When the neutral point defect V_Ta in Cr1 S6 Ta2 (C2/m, #12) (36-atom cell) is calculated with rVV10, the net spin moment of the cell is 10.94 μB and the largest spin moment on one atom is 2.529 μB.

We ran BEEF-vdW on the point defect Fe_Pd in Ag2 Ba1 In4 Pd1 (R3̄m, #166) (1 in 4) (remark: doubtful) and found that its net spin moment of the cell is 2.224 μB.

When a neutral In vacancy (site 1 of 2) in InAlN2 (Pmn21) (32-atom cell) is calculated with r2SCAN+D4, the net spin moment of the cell is 3 μB and the largest spin moment on one atom is 0.646 μB.

We ran PBEsol on the point defect Cd_Si (site 3 of 3) in moissanite-6H (SiC) (1 in 24) (remark: doubtful: the moment doesn't fit the electron count, so bands are partly filled on this k-mesh) and found that its net spin moment of the cell is 0.625 μB and its largest spin moment on one atom is 0.095 μB.

When the point defect Sb_Zn in Hg1 Mg2 S4 Zn1 (I4̄2m, #121) (1 in 5) is calculated with r2SCAN (remark: doubtful: the moment doesn't fit the electron count, so bands are partly filled on this k-mesh), the net spin moment of the cell is 0.750 μB and the largest spin moment on one atom is 0.166 μB.

We ran r2SCAN on the point defect Bi_Ta in M'-GdTaO₄ (1 in 4) and found that its net spin moment of the cell is 28 μB and its largest spin moment on one atom is 6.751 μB.

When the neutral point defect V_Sb in Ba2 Mg2 O1 Sb2 (P6₃/mmc, #194) (42-atom cell) is calculated with TASK (remark: doubtful), the net spin moment of the cell is 1.018 μB.

When the neutral point defect Asᵢ in As3 Cd2 Cs1 Mg2 (Pmmm, #47) (32-atom cell) is calculated with PBEsol (remark: doubtful), the net spin moment of the cell is 0.333 μB and the largest spin moment on one atom is 0.062 μB.